{"compound": "amorphous SiO2 with 4.1 OH per nm²", "system": "reaction O-H* + MoF6 → O-MoF5* + HF at a full inhibitor layer of trimethoxy(propyl)silane (bound by Si(nPr)(OMe)3 + H* → SiC5H13O2* + CH4O; 2.8 per nm²), less one molecule per cell,, 1.45 nm² cell, gas at 10 Pa", "method": "transition-state theory on HSE06-D3(BJ)//r²SCAN+rVV10", "remark": "not checked against measurements; one patch of a glass that a learned potential made; the slab has a lower form; with estimated vibrations", "Arrhenius activation energy of the reaction from the adsorbed state at 400 °C [eV]": 1.03, "base-10 logarithm of the unimolecular rate constant from the adsorbed state in s⁻¹ at 400 °C": 3.3, "log10(k_−1/s⁻¹) for the reverse step at 400 °C": 7.9, "log10 of the reactive sticking coefficient at 400 °C": -9.1}
{"compound": "a-Al2O3 (7.2 OH/nm²)", "system": "reaction O-H* + PH2(tBu) → O-PH(tBu)* + H2 (PH2(tBu) = (tert-butyl)phosphine), lateral cell area 1.11 nm², under 10 Pa of gas", "method": "transition-state theory on HSE06-D3(BJ)//r²SCAN+rVV10", "remark": "r2SCAN+rVV10 missed its lab check on sticking probabilities; a lower path may exist; one patch of a glass that a learned potential made; the slab has a lower form; with estimated vibrations", "Arrhenius activation energy of the reaction from the adsorbed state at 250 °C [eV]": 2.49, "base-10 logarithm of the unimolecular rate constant from the adsorbed state in s⁻¹ at 250 °C": -12.3, "log10(k_−1/s⁻¹) for the reverse step at 250 °C": -7.2, "log10 of the reactive sticking coefficient at 250 °C": -20.5}
{"compound": "a-Si3N4 with 4.3 NH2/nm² and 4.3 NH/nm²", "system": "reaction [C3H4F3S]* + MoCl5 → Cl* + [C3H4F3S]MoCl4 at a full inhibitor layer of CF3C2H4SH (bound by CF3C2H4SH + NH2* → C3H4SF3* + NH3; 3.4 per nm²), lateral cell area 1.16 nm², under 10 Pa of gas", "method": "transition-state theory on optB88-vdW//r²SCAN+rVV10", "remark": "not checked against measurements; an unconfirmed saddle; its edge-sharing tetrahedra may be unusually reactive; one patch of a glass that a learned potential made; the slab has a lower form; with estimated vibrations", "Arrhenius activation energy of the reaction from the adsorbed state at 400 °C [eV]": 1.32, "base-10 logarithm of the unimolecular rate constant from the adsorbed state in s⁻¹ at 400 °C": 0.8, "log10(k_−1/s⁻¹) for the reverse step at 400 °C": -0.8, "log10 of the reactive sticking coefficient at 400 °C": -10.9}